Compound & System & Method & Remark & Result \\
\hline
wurtzite ZnS with Mg on 33.3% of the cation sites & stress-free, one quasi-random Zn32Mg16S48 cell & HSE06 hybrid DFT & this method missed its lab check & calculated bandgap energy (counting any defect levels) 3.69 eV \\
rock-salt-structured CaO with Ca-site Ba substitution (1 in 16 f.u.) & stress-free, space group Im-3m & r²SCAN+rVV10 & not checked against measurements & calculated bandgap energy 3.77 eV \\
HfO$_2$ (polar orthorhombic Pca2₁) doped with Sc on 6.25% of the cation sublattice and charge-balanced by vacancies on 1.56% of O sites & (111) film, biaxial strain ε = +1%, one Hf$_{30}$Sc$_2$O$_{63}$ quasirandom cell, lowest-lying unconstrained +P to −P path found, 32 f.u. & HSE06 on r²SCAN+rVV10 geometries & - & calculated bandgap energy (at the transition state) 5.38 eV \\
Hf$_{0.5}$Zr$_{0.5}$O$_2$:(Gd,F) in the polar Pca2₁ phase, 12.5% cation-site Gd and 6.25% anion-site F & stress-free, one Hf$_{14}$Zr$_{14}$Gd$_4$O$_{60}$F$_4$ SQS, homogeneous ferroelectric reversal, oxygen shifting across the cation planes via the Pbcm phase & HSE06 on r²SCAN+rVV10 geometries & 4f levels left out & calculated bandgap energy (at the transition state) 5.54 eV \\
an SnS-type monolayer of Si2SSe (Si and S above, Si and Se below) & relaxed from a polar start & PBEsol with spin-orbit coupling & not checked against measurements; another form is lower than the polar one & calculated bandgap energy 0.50 eV \\
zinc-blende-type AlN alloyed with Li and Si at cation fractions of 8.33% and 16.7%, respectively & zero stress, one Al$_{36}$Si$_8$Li$_4$N$_{48}$ special quasirandom structure (SQS) & HSE06 on r²SCAN+rVV10 geometries & this method missed its lab check & calculated bandgap energy (counting any defect levels) 1.97 eV \\
tetragonal (P42/nmc) phase of HfO$_2$ doped with La on 6.25% of cation sites, with 1.56% of the O sites vacant for charge compensation & epitaxial constraint: polar phase (001), biaxial strain 0%, orientation of lowest energy for this phase, 1 SQS, Hf$_{30}$La$_2$O$_{63}$ & HSE06 on r²SCAN+rVV10 geometries & not checked against measurements; the tetragonal cell is distorted, and is tetragonal only on average & calculated bandgap energy (counting any defect levels) 5.82 eV \\
tetragonal polymorph of Hf$_{0.5}$Zr$_{0.5}$O$_2$ (P42/nmc) with 6.25% of its cation sites taken by Mg and 12.5% by Ta & zero stress, one Hf$_{13}$Zr$_{13}$Ta$_4$Mg$_2$O$_{64}$ special quasirandom structure (SQS) & r²SCAN+rVV10 & not checked against measurements; the tetragonal cell is distorted, and is tetragonal only on average & calculated bandgap energy (counting any defect levels) 4.04 eV \\
monoclinic P21/c Hf$_{0.5}$Zr$_{0.5}$O$_2$ co-doped with Sr (6.25%) and Nb (12.5%) on the cation sublattice & zero stress, one Hf$_{13}$Zr$_{13}$Nb$_4$Sr$_2$O$_{64}$ special quasirandom structure (SQS) & HSE06 on r²SCAN+rVV10 geometries & not checked against measurements & calculated bandgap energy (counting any defect levels) 4.51 eV \\
GaN (wurtzite), Ca content 16.7% and Zr content 16.7% of cation sites & (0001) film, biaxial strain ε = 0%, one Ga$_{32}$Ca$_8$Zr$_8$N$_{48}$ quasirandom cell, lowest-lying unconstrained +P to −P path found, 48 f.u. & HSE06 on r²SCAN+rVV10 geometries & - & calculated bandgap energy (at the transition state) 2.78 eV \\
HfO$_2$ (polar orthorhombic Pca2₁) doped with Ho on 12.5% of the cation sublattice and charge-balanced by vacancies on 3.12% of O sites & zero stress, one Hf$_{28}$Ho$_4$O$_{62}$ special quasirandom structure (SQS) & DFT-LDA & not checked against measurements; 4f levels left out & calculated bandgap energy (counting any defect levels) 3.82 eV \\
wurtzite GaN with Dy on 4.17% of the cation sites & stress-free, one quasi-random Ga46Dy2N48 cell, uniform polarization reversal through the layered hexagonal structure & HSE06 on r²SCAN+rVV10 geometries & 4f levels left out & calculated bandgap energy (at the transition state) 2.63 eV \\
Hf$_{0.5}$Zr$_{0.5}$O$_2$ in the polar orthorhombic Pca2_1 phase & (101) film, biaxial strain ε = +1%, one Hf$_{16}$Zr$_{16}$O$_{64}$ quasirandom cell, lowest-lying unconstrained +P to −P path found, 32 f.u. & HSE06 on r²SCAN+rVV10 geometries & - & calculated bandgap energy (at the transition state) 5.95 eV \\
AlN (wurtzite), Li content 4.17% and P content 4.17% of cation sites & zero external stress, single Al$_{44}$Li$_2$P$_2$N$_{48}$ SQS cell, lowest-lying free (unconstrained) switching path found, 48-f.u. cell & HSE06 on r²SCAN+rVV10 geometries & - & calculated bandgap energy (at the transition state) 4.21 eV \\
monolayer SnSSe on monolayer SnS$_2$, S-Sn-Se from the bottom, in AbC AbC stacking & atomic planes listed from the bottom, A/B/C for anions, layers strained to share one in-plane unit cell & rev-vdW-DF2 with spin-orbit coupling & not checked against measurements & calculated bandgap energy 0.63 eV \\
CaTiO$_3$ in the perovskite structure with 6 Ba and 6 Zr substituting for Ca and Ti, respectively, per 8 f.u. & single stress-free SQS cell, P1 & HSE06 on r²SCAN+rVV10 geometries & not checked against measurements & calculated bandgap energy 4.48 eV \\